First-principles data

| formula | space group | system | method | result |
|---|---|---|---|---|
| rhombohedral In4NP2As | R3m, No. 160 | under 8 GPa pressure | LDA | electronic density of states near the Fermi level (within about 0.2 eV) 0.081 states/eV per atom |
| trigonal Si2TiS3Se3 | P3m1, No. 156 | - | r²SCAN+D3(BJ) | theoretical VBM–CBM gap 0.00 eV |